## alpha-quartz SiO2, complex formed by the Cu interstitial and Ge at the Si position (Cu_i–Ge_Si), charge +2, spin 1/2, about C1 symmetry, nucleus: O with 2 Si at 1.65 to 1.67 Å and 1 Cu at 2.24 Å, 2.24 Å from the atom with the most spin
PBEsol on HSE06 geometries results
isotropic ¹⁷O hyperfine constant A_iso: -19.9 MHz
¹⁷O anisotropic hfi parameter (A∥ − a)/2: -9.61 MHz
Voronoi spin population of the atom: 0.054 electrons

## m-HfO2, complex formed by La at the Hf position and Al at the Hf position (La_Hf–Al_Hf), charge -1, spin 1/2, about C1 symmetry, nucleus: O with 1 Al at 1.87 Å, 1 O at 2.11 Å, 1 Hf at 2.13 Å and 1 La at 2.47 Å, with the most spin
PBEsol on HSE06 geometries results
remark: this charge is never the stable one
isotropic ¹⁷O hyperfine constant A_iso: -47.2 MHz
¹⁷O anisotropic hfi parameter (A∥ − a)/2: -68.5 MHz
¹⁷O nuclear quadrupole coupling e²Qq/h: -6.20 MHz
Voronoi spin population of the atom: 0.437 electrons

## monoclinic ZrO2, Co at the Zr position (Co_Zr), charge -1, spin 2, about C1 symmetry, nucleus: O with 3 Zr at 2.12 to 2.25 Å and 1 Co at 2.30 Å, 2.3 Å from the atom with the most spin
DFT-HSE06 results
isotropic ¹⁷O hyperfine constant A_iso: -7.27 MHz
¹⁷O anisotropic hfi parameter (A∥ − a)/2: -2.48 MHz
¹⁷O nuclear quadrupole coupling e²Qq/h: -1.05 MHz
asymmetry parameter η: 0.72
Voronoi spin population of the atom: 0.048 electrons
integrated s spin density inside the atomic PAW sphere: 0.004 electrons

## rutile GeO2 (P42/mnm), Pd on Ge's site, charge -1, spin 1/2, about C2h symmetry, nucleus: O with 2 Ge at 1.80 Å and 1 Pd at 2.08 Å, 2.08 Å from the atom with the most spin, mean of 2 alike
r2SCAN on HSE06 geometries results
remark: in a test radical the isotropic part was over 25% off the all-electron value
isotropic ¹⁷O hyperfine constant A_iso: -145 MHz
¹⁷O anisotropic hfi parameter (A∥ − a)/2: -16.7 MHz

## alpha-Al2O3 (R-3c), Pt interstitial (Pt_i), charge +1, spin 1/2, about C1 symmetry, nucleus: O with 4 Al at 1.91 to 2.06 Å and 1 Pt at 2.23 Å, 2.23 Å from the atom with the most spin
DFT-HSE06 results
isotropic ¹⁷O hyperfine constant A_iso: -65.2 MHz
¹⁷O anisotropic hfi parameter (A∥ − a)/2: -14.1 MHz
¹⁷O nuclear quadrupole coupling e²Qq/h: 2.36 MHz
asymmetry parameter η: 0.79
Voronoi spin population of the atom: 0.085 electrons
integrated s spin density inside the atomic PAW sphere: 0.008 electrons

## hexagonal La2O3 (P-3m1), F on O's site next to Ge on La's site, charge -1, spin 1/2, on the O site with 4 La at a mean 2.39 Å, about C1 symmetry, nucleus: O with 5 La at 2.39 to 2.85 Å, 3.44 Å from the atom with the most spin
PBEsol on HSE06 geometries results
remark: this charge is never the stable one
isotropic ¹⁷O hyperfine constant A_iso: -7.20 MHz
¹⁷O anisotropic hfi parameter (A∥ − a)/2: -2.27 MHz
¹⁷O nuclear quadrupole coupling e²Qq/h: 1.36 MHz
Voronoi spin population of the atom: 0.023 electrons

## monoclinic Ga2O3, complex formed by Ge at the Ga position and Ca at the Ga position (Ge_Ga–Ca_Ga), charge +1, spin 1/2, on the Ga site with 4 O at a mean 1.84 Å and the Ga site with 6 O at a mean 2.00 Å, about C1 symmetry, nucleus: O with 2 Ga at 1.91 to 2.07 Å and 1 Ca at 2.31 Å, with the most spin
r2SCAN on HSE06 geometries results
remark: in a test radical the isotropic part was over 25% off the all-electron value
isotropic ¹⁷O hyperfine constant A_iso: -91.3 MHz
¹⁷O anisotropic hfi parameter (A∥ − a)/2: -109 MHz

## ZrSiO4 (I41/amd), complex formed by an O-site vacancy and La at the Zr position (V_O–La_Zr), charge 0, spin 1/2, about Cs symmetry, nucleus: O with 1 Si at 1.61 Å and 2 Zr at 2.15 to 2.31 Å, 1.61 Å from the atom with the most spin, mean of 2 alike
PBEsol on HSE06 geometries results
remark: this charge is never the stable one
isotropic ¹⁷O hyperfine constant A_iso: -28.3 MHz
¹⁷O anisotropic hfi parameter (A∥ − a)/2: -9.54 MHz
¹⁷O nuclear quadrupole coupling e²Qq/h: -2.77 MHz
Voronoi spin population of the atom: 0.059 electrons

## ordered Hf0.5Zr0.5O2 (Pc), Sc at the Hf position (Sc_Hf), polar orthorhombic phase, Hf and Zr in alternate (001) planes, charge 0, spin 1/2, about C1 symmetry, nucleus: O with 1 Sc at 2.16 Å, 1 Hf at 2.25 Å and 1 Zr at 2.27 Å, with the most spin
r2SCAN on HSE06 geometries results
remark: a lower, rearranged state exists; in a test radical the isotropic part was over 25% off the all-electron value
isotropic ¹⁷O hyperfine constant A_iso: -87.1 MHz
¹⁷O anisotropic hfi parameter (A∥ − a)/2: -109 MHz

## cubic Y2O3 (Ia-3), Si at the Y position (Si_Y), charge 0, spin 1/2, on the Y site with 6 O at a mean 2.28 Å, about C1 symmetry, nucleus: O with 1 Si at 1.66 Å and 3 Y at 2.52 to 2.75 Å, 2.65 Å from the atom with the most spin
PBEsol on HSE06 geometries results
remark: this charge is never the stable one
isotropic ¹⁷O hyperfine constant A_iso: -35.9 MHz
¹⁷O anisotropic hfi parameter (A∥ − a)/2: -1.31 MHz
¹⁷O nuclear quadrupole coupling e²Qq/h: -3.84 MHz
Voronoi spin population of the atom: 0.046 electrons

## MgO (Fm-3m), Sc on Mg's site next to Ti on Mg's site, charge 0, spin 3/2, about C2v symmetry, nucleus: O with 4 Mg at 2.01 to 2.14 Å, 1 Sc at 2.12 Å and 1 Ti at 2.17 Å, 2.17 Å from the atom with the most spin, mean of 2 alike
r2SCAN on HSE06 geometries results
remark: in a test radical the isotropic part was over 25% off the all-electron value
isotropic ¹⁷O hyperfine constant A_iso: -1.31 MHz
¹⁷O anisotropic hfi parameter (A∥ − a)/2: 1.69 MHz